compound  space group  functional  result
Ag7Ni  Fm-3m  PBEsol  electron-phonon resistivity at 300 K 2.9 μΩ-cm
Cu2HgS4Si  I-42m  PBEsol+D3  volume per atom 18.6 Å³ per atom